Computed values

Cd7MgTe16 (P-1) | r2SCAN meta-GGA | magnetic moment 0.00 μB per atom
FrNb3O8 (P21/m), (100) surface | r2SCAN meta-GGA | ionization potential 6.61 eV
BaGe4O9 (P321) | HSE06 hybrid DFT | computed lowest direct bandgap 5.22 eV | mass density 5.08 g/cc | signed distance to the hull of all other phases (positive above) -44 meV/atom; vs expt.: BaGe4O9 (hexagonal): density = 5.09 g/cm³
MgAl2SiN4 (P21) | r²SCAN+rVV10 | magnetic moment 0.00 μB per atom
Ag4Pd4YLu (Amm2) | r2SCAN meta-GGA | volume per atom 17.6 Å³ per atom
HfZr2TiPt4 (Pmm2) | r2SCAN meta-GGA | mass density 13.45 g/cc | signed distance to the hull of all other phases (positive above) 28 meV/atom | E_coh per atom 6.78 eV atom⁻¹ | density of states at the Fermi energy 0.39 per eV per atom
Bi2O9Se2 (C2/m) | r2SCAN meta-GGA | signed distance to the hull of all other phases (positive above) 22 meV/atom
Nb3TaTiHfO8N4 (100) surface (P21) | r2SCAN meta-GGA | surface energy γ 1.40 J/m²